DFT results

formula	symmetry	method	elongation ratio of the Wulff shape	flatness of the Wulff construction	surface area fraction of the dominant form on the equilibrium crystal shape [%]	Wulff-averaged surface energy [J m⁻²]	energy of formation of a 5 nm nanocrystal [eV atom⁻¹]	Wadell sphericity of the Wulff polyhedron
Li2BaAu3 intermetallic	Cmcm	r2SCAN+rVV10	1.04	1.002	17	0.78	-0.456	0.98